Computed values

ScIr2Ga2 in I4/mmm was studied in MACE-MPA-0 (machine-learned potential), where its elastic tensor component C44 equals 28.10 GPa, its Poisson's ratio from the Hill-averaged bulk and shear moduli equals 0.374, its longitudinal sound velocity v_l (polycrystalline) equals 4.195 km/s, its polycrystalline shear wave velocity equals 1.880 km/s and its Debye temperature Θ_D from the average sound velocity equals 244.3 K.
CaYIr2Rh2 in Imm2 was studied in r2SCAN+SOC, where its cell volume per atom equals 18 A^3/atom.
RuPdNi2Ge2 in P4mm was studied in GGA-PBEsol, where its in-plane ρλ product equals 19.93 10⁻¹⁶ Ω m², its ρλ figure of merit for c-axis transport equals 19.07 10⁻¹⁶ Ω m² and its Poisson's ratio from the Hill-averaged bulk and shear moduli equals 0.404.
Rb2PdF2Cl2 in Pmm2 was studied in TM, where its calculated band gap equals 1.5 eV.
Within WC, Mg4RhAu in P4/mmm (remark: without LO-TO splitting) is found to have a highest-frequency Γ mode without LO–TO splitting of 353 cm-1.
Within HISS+SOC, Sc3CuGa5 in P-62m is found to have a calculated band gap of 0.0 eV.
Within GGA-PBEsol, ZrTiAs in I4/mmm (under an applied pressure of 15 GPa) is found to have a lowest zone-center optical phonon frequency (negative if imaginary) of 131.2 cm-1.
Ti2MoGeSi5 in C2 was studied in GGA-PBEsol (remark: without LO-TO splitting), where its highest-frequency Γ mode without LO–TO splitting equals 408 cm-1.